Calculated properties

According to PBEsol, Mo substituting for Nb in Ta5NbC6 (P-3m1) (1 in 4) has a density of states within about 0.4 eV of the Fermi level of 0.307 states/eV per atom.